DFT results

GLLB-SC run on LiH2N (C2/c), sheet, 1 layer finished: mean electron effective mass = 0.66 electron masses
HSE06 hybrid DFT run on monoclinic Pb₂CdO₂I₂ (C2/m, #12), atomically thin sheet, 1 layer finished: mean electron effective mass = 0.39 electron masses
DFT (PBEsol) run on Rb2MgZnAu2Te4 (C222) finished: mean electron effective mass = 0.22 electron masses
DFT (PBEsol) run on tetragonal BeCdSn₂P₄ (I4̄, #82) (remark: doubtful) finished: mean electron effective mass = 0.12 electron masses
DFT (PBEsol) run on hexagonal MgCdZnS₃ (P6₃mc, #186) finished: mean electron effective mass = 0.17 electron masses
DFT-LDA run on TiSiO4 (P63mc) finished: mean electron effective mass = 2.70 electron masses
r2SCAN+SOC run on orthorhombic CsTlCu₂Cl₄ (I222, #23) finished: mean electron effective mass = 1.05 electron masses
DFT (PBEsol) run on tetragonal Rb₂TeBr₄I₂ (I4/m, #87) finished: mean electron effective mass = 0.45 electron masses